* LiAg3O2 [Ibam]: PBE energy of formation -0.6 eV per atom